With LAK on r²SCAN geometries, we obtain for an O atom (neighbours Ga at 1.84 Å (which has 4 O), In at 2.17 Å (6 O), In at 2.22 Å (6 O), In at 2.59 Å (6 O); 3.96 Å from the defect) at an O vacancy holding one H (charge +1; as H on metal; the missing O was bonded to 2 Ga and 1 Zn; nearest metals Zn at 2.2 Å, Ga at 2.2 Å, Ga at 2.4 Å, Zn at 2.8 Å and Ga at 3.2 Å) in InGaZnO4 in the amorphous state (remark: such values missed their lab check; a learned potential made the glass) a ¹⁷O quadrupolar coupling constant C_Q of 4.08 MHz and an electric-field-gradient (EFG) asymmetry η of 0.14.